amorphous carbon-doped silicon oxide (SiCOH) with a methyl/Si molar ratio of one third (represented by Si30C10O55H30), reaction Si-CH3 + H2S → Si-SH + CH4 of one molecule with one Si-CH3 bond, one representative site, d(Si–C) = 1.84 Å, attacked Si bound to 3 O + 1 C, leaving C to 3 H + 1 Si, ∠Si–C–X = 110°, 111°, 111° by rev-vdW-DF2 on r²SCAN+rVV10 geometries (remark: the same calculation in r2SCAN+rVV10 missed its lab check on reaction energies; the glass is a bond-switching model) -> E(reacted glass) + E(gas-phase by-product) − E(pristine glass) − E(gas-phase reactant) -0.57 eV
bare (0001) surface of β-Si3N4, etch step ClF3(g) → ClF (on 1 Si) + 2 F (each on 1 Si) (ClF3 breaking its Cl-F bond), in-plane cell area of 1.50 nm² by rev-vdW-DF2//r²SCAN+rVV10 (remark: not checked against measurements; the surface is metastable, as it has a lower form) -> E(product) − E(separated reactants) -7.84 eV
Ta2O5 (amorphous), reaction Ta-O + HCl → Ta-Cl + H-O of one molecule with one Ta-O bond, minimum over the sampled bonds of this type by PBE0-D3(BJ) on r²SCAN+rVV10 geometries (remark: the same calculation in r2SCAN+rVV10 missed its lab check on reaction energies; a learned potential made the glass; the search is unsure in glasses with a metal; the attacked bond doesn't fully break) -> reaction energy ΔE referenced to the isolated molecule and the bare glass, negative if favorable -1.07 eV
reaction TaCp(NH)* + H* → Ta(NH)* + CpH* on N-terminated ε-TaN(10-11) by RPBE//rev-vdW-DF2 (remark: this method puts whole depositions too far uphill) -> reaction energy E_rxn, non-interacting separate adsorbates 1.76 eV
2×1-reconstructed Si(001) surface with its top layer of Ge, otherwise clean, reaction CH2* → CH* + H* (decomposition of an adsorbed fragment; the group's H moves to a surface Ge atom that is three or more bonds from its site) bridging neighbouring atoms of two dimers in one row (Ge and Ge), simulation cell of area 2.36 nm² by rev-vdW-DF2//r²SCAN+rVV10 (remark: not checked against measurements; a state with two lone dangling bonds may have a lower, spin-polarized form; the surface rearranged as it relaxed) -> reaction energy (E_products − E_reactants) 1.68 eV
N2H4* → 2 NH2* on Cp-precovered Rh(111) (1.9 Cp/nm²), A = 1.57 nm² by optB88-vdW//rev-vdW-DF2 (remark: not checked against measurements) -> reaction energy E_rxn, non-interacting separate adsorbates -1.31 eV
GaN(0001):H, reaction GeH4(g) + H* → GeH3* + H2(g) (exchange with a surface group; the molecule's H atom bonds to the surface group's H atom, and the rest of the molecule stays on the surface) at a surface Ga atom, three-quarters of the surface atoms H-terminated, A = 1.05 nm² per cell by rev-vdW-DF2//r²SCAN+rVV10 (remark: not checked against measurements) -> reaction energy from separated reactants to adsorbed products, before desorption -0.34 eV, ΔE_des of the gaseous product -0.09 eV
reaction Ir(MeCp)(cod)* + O* → Ir(cyclo[CH2CH2CHCHCH2CHCHCH])(MeCp)* + OH* on Ir(100), cod: 1,5-cyclooctadiene by RPBE//rev-vdW-DF2 (remark: this method puts whole depositions too far uphill; an adsorbate's ring lies on the surface, and has nearly left its metal; close to its periodic image, so may depend on the cell's size) -> reaction energy E_rxn, non-interacting separate adsorbates -1.67 eV
reaction Al(N(CH3)2)(Me-amd)* → Al(Me-amd)* + N(CH3)2* on Al/Cu-terminated θ-CuAl2(101), Me-amd: N,N'-dimethylacetamidinate by RPBE//rev-vdW-DF2 (remark: this method puts whole depositions too far uphill) -> reaction energy E_rxn, non-interacting separate adsorbates 0.40 eV
process Al(Me-amd)(C2H5)2_ad → Al(Me-amd)(C2H5)_ad + C2H5_ad on the Al/Ru-terminated RuAl(110) slab, Me-amd: N,N'-dimethylacetamidinate by rev-vdW-DF2 (remark: this method puts whole depositions too far uphill) -> reaction energy E_rxn, non-interacting separate adsorbates -0.37 eV
reaction AlCpCl* → AlCl* + (Cp)* on Al-terminated NiAl(100) by RPBE//rev-vdW-DF2 (remark: this method puts whole depositions too far uphill; an adsorbate's ring lies on the surface, and has nearly left its metal) -> reaction energy E_rxn, non-interacting separate adsorbates -1.21 eV
the reaction ZrCp2Cl* → ZrCp2* + Cl* on Al-terminated D023-ZrAl3(110) by optB88-vdW//rev-vdW-DF2 (remark: this method puts whole depositions too far uphill) -> reaction energy E_rxn, non-interacting separate adsorbates 0.22 eV
reaction ZrCpCl3* + SiI3* → ZrCpCl2* + SiClI3* on Si-terminated ZrSi2(021) (axes c < a < b) by r²SCAN+rVV10//rev-vdW-DF2 (remark: this method puts whole depositions too far uphill) -> reaction energy E_rxn, non-interacting separate adsorbates 0.74 eV
hydroxylated alpha-Al2O3 (0001) surface with 15.3 bridging OH groups per square nanometre, reaction O-H* + O-AlBr2* → (O)2AlBr* + HBr (later ligand exchange; following O-H* + AlBr3 → O-AlBr2* + HBr; the grafted Al is bonded to one O and two OH of the surface), surface supercell of 1.37 nm² by rev-vdW-DF2//r²SCAN+rVV10 (remark: not checked against measurements) -> ΔE_rxn (separated products) 0.71 eV, reaction energy, final state = products on the surface before desorption 0.31 eV, ΔE_des of the gaseous product 0.40 eV
the reaction SiCH2CHCH2* → CH2CHCH2* + Si* on Co/Si-terminated CoSi2(110) by r²SCAN+rVV10//rev-vdW-DF2 (remark: not checked against measurements) -> reaction energy E_rxn, non-interacting separate adsorbates 0.15 eV
SiI2OCH(CH3)2* decomposition to SiIOCH(CH3)2* + I* on the Si termination of C49-TiSi2(021) in the a < c < b cell setting by r²SCAN+rVV10//rev-vdW-DF2 (remark: not checked against measurements) -> reaction energy E_rxn, non-interacting separate adsorbates -0.84 eV